## SbGa3NAs3 [Pm, No. 6]
r²SCAN results
average first-shell bond length around the Sb site: 2.257 angstrom

## CaSb2S3O [Cm, No. 8]
r²SCAN results
average first-shell bond length around the Sb site: 2.599 angstrom

## Sb3AlN3P [P3m1, No. 156]
r²SCAN results
average first-shell bond length around the Sb site: 2.439 angstrom

## Sb4S5 [P2_1, No. 4]
r2SCAN+D3(BJ) results
average first-shell bond length around the Sb site: 2.607 angstrom

## InAlBSb3 [Cm, No. 8]
r²SCAN results
average first-shell bond length around the Sb site: 2.491 angstrom